{"compound": "CsTi2OTe2", "space_group": "P4/mmm", "system": "double counting: fixed, kelvin: 600", "method": "PBEsol+DMFT at 600 K with a fixed double counting", "magnetic ions' share of the states at the poorer edge of the gap by DMFT, taken as 0 if there is no gap or a wide band sets it [%]": 0.0}
{"compound": "Ta3Fe5B2", "space_group": "P4/mbm", "system": "double counting: fixed, kelvin: 600", "method": "PBEsol+DMFT at 600 K with a fixed double counting", "magnetic ions' share of the states at the poorer edge of the gap by DMFT, taken as 0 if there is no gap or a wide band sets it [%]": 0.0}
{"compound": "CoNbTe2", "space_group": "P21/c", "method": "PBEsol+DMFT at 600 K with a fixed double counting", "magnetic ions' share of the states at the poorer edge of the gap by DMFT, taken as 0 if there is no gap or a wide band sets it [%]": 0.0}
{"compound": "Ti2Ni2Sn", "space_group": "P42/mnm", "method": "PBEsol+DMFT at 600 K with a fixed double counting", "magnetic ions' share of the states at the poorer edge of the gap by DMFT, taken as 0 if there is no gap or a wide band sets it [%]": 0.0}
{"compound": "ThMn2Si2", "space_group": "I4/mmm", "method": "PBEsol+DMFT at 600 K with a fixed double counting", "magnetic ions' share of the states at the poorer edge of the gap by DMFT, taken as 0 if there is no gap or a wide band sets it [%]": 0.0, "mean lasting moment of the Mn atoms by DMFT [μB]": 2.6}
{"compound": "Li2Mn3N3", "space_group": "Pmmn", "system": "double counting: following, kelvin: 600", "method": "PBEsol+DMFT at 600 K", "magnetic ions' share of the states at the poorer edge of the gap by DMFT, taken as 0 if there is no gap or a wide band sets it [%]": 0.0}
{"compound": "Gd2MnFeC4", "space_group": "Pmm2", "system": "double counting: following, kelvin: 600", "method": "PBEsol+DMFT at 600 K", "magnetic ions' share of the states at the poorer edge of the gap by DMFT, taken as 0 if there is no gap or a wide band sets it [%]": 0.0}
{"compound": "Co3Si2O5(OH)4", "space_group": "P31m", "system": "double counting: following, kelvin: 600", "method": "PBEsol+DMFT at 600 K", "magnetic ions' share of the states at the poorer edge of the gap by DMFT, taken as 0 if there is no gap or a wide band sets it [%]": 0.0, "mean lasting moment of the Co atoms by DMFT [μB]": 2.9}
{"compound": "LiCo2Sn", "space_group": "Fm-3m", "system": "double counting: fixed, kelvin: 600", "method": "PBEsol+DMFT at 600 K with a fixed double counting", "magnetic ions' share of the states at the poorer edge of the gap by DMFT, taken as 0 if there is no gap or a wide band sets it [%]": 0.0, "mean lasting moment of the Co atoms by DMFT [μB]": 0.3}
{"compound": "Cr6Ni16Si7", "space_group": "Fm-3m", "system": "double counting: fixed, kelvin: 600", "method": "PBEsol+DMFT at 600 K with a fixed double counting", "magnetic ions' share of the states at the poorer edge of the gap by DMFT, taken as 0 if there is no gap or a wide band sets it [%]": 0.0}
{"compound": "NiTi2S4", "space_group": "C2/m", "method": "PBEsol+DMFT at 600 K with a fixed double counting", "magnetic ions' share of the states at the poorer edge of the gap by DMFT, taken as 0 if there is no gap or a wide band sets it [%]": 0.0}
{"compound": "Mn5O8", "space_group": "R-3m", "system": "double counting: following, kelvin: 600", "method": "PBEsol+DMFT at 600 K", "magnetic ions' share of the states at the poorer edge of the gap by DMFT, taken as 0 if there is no gap or a wide band sets it [%]": 50}
{"compound": "Y2MnCo3", "space_group": "R-3m", "system": "double counting: fixed, kelvin: 600", "method": "PBEsol+DMFT at 600 K with a fixed double counting", "magnetic ions' share of the states at the poorer edge of the gap by DMFT, taken as 0 if there is no gap or a wide band sets it [%]": 0.0}
{"compound": "ZrFe5", "space_group": "F-43m", "system": "double counting: fixed, kelvin: 600", "method": "PBEsol+DMFT at 600 K with a fixed double counting", "magnetic ions' share of the states at the poorer edge of the gap by DMFT, taken as 0 if there is no gap or a wide band sets it [%]": 0.0}
{"compound": "BaCo2Al9", "space_group": "P6/mmm", "system": "double counting: fixed, kelvin: 600", "method": "PBEsol+DMFT at 600 K with a fixed double counting", "magnetic ions' share of the states at the poorer edge of the gap by DMFT, taken as 0 if there is no gap or a wide band sets it [%]": 0.0}
{"compound": "Na3Mn2SbO6", "space_group": "C2/m", "method": "PBEsol+DMFT at 600 K", "magnetic ions' share of the states at the poorer edge of the gap by DMFT, taken as 0 if there is no gap or a wide band sets it [%]": 0.0, "mean lasting moment of the Mn atoms by DMFT [μB]": 4.9}
{"compound": "Li3CaMnN3", "space_group": "R-3", "system": "j: 0.45, double counting: following, kelvin: 600", "method": "PBEsol+DMFT at 600 K with J = 0.45 eV", "magnetic ions' share of the states at the poorer edge of the gap by DMFT, taken as 0 if there is no gap or a wide band sets it [%]": 0.0}
{"compound": "SrTcO3", "space_group": "Pm-3m", "system": "j: 0.2, double counting: following, kelvin: 600", "method": "PBEsol+DMFT at 600 K with J = 0.2 eV", "magnetic ions' share of the states at the poorer edge of the gap by DMFT, taken as 0 if there is no gap or a wide band sets it [%]": 0.0}
{"compound": "Li2Cr3Ni9P7", "space_group": "P-6", "system": "double counting: fixed, kelvin: 600", "method": "PBEsol+DMFT at 600 K with a fixed double counting", "magnetic ions' share of the states at the poorer edge of the gap by DMFT, taken as 0 if there is no gap or a wide band sets it [%]": 0.0}
{"compound": "D019 Ni3In", "system": "double counting: fixed, kelvin: 600", "method": "PBEsol+DMFT at 600 K with a fixed double counting", "magnetic ions' share of the states at the poorer edge of the gap by DMFT, taken as 0 if there is no gap or a wide band sets it [%]": 0.0}
{"compound": "KMnO2", "space_group": "C2/m", "system": "double counting: following, kelvin: 600", "method": "PBEsol+DMFT at 600 K", "magnetic ions' share of the states at the poorer edge of the gap by DMFT, taken as 0 if there is no gap or a wide band sets it [%]": 60}
{"compound": "hollandite KCr4O8", "system": "double counting: following, kelvin: 600", "method": "PBEsol+DMFT at 600 K", "magnetic ions' share of the states at the poorer edge of the gap by DMFT, taken as 0 if there is no gap or a wide band sets it [%]": 0.0}
{"compound": "C15 ZrCo2", "space_group": "Fd-3m", "system": "double counting: fixed, kelvin: 600", "method": "PBEsol+DMFT at 600 K with a fixed double counting", "magnetic ions' share of the states at the poorer edge of the gap by DMFT, taken as 0 if there is no gap or a wide band sets it [%]": 0.0}
{"compound": "Ti4AlCO2", "space_group": "P63/mmc", "method": "PBEsol+DMFT at 600 K with a fixed double counting", "magnetic ions' share of the states at the poorer edge of the gap by DMFT, taken as 0 if there is no gap or a wide band sets it [%]": 0.0}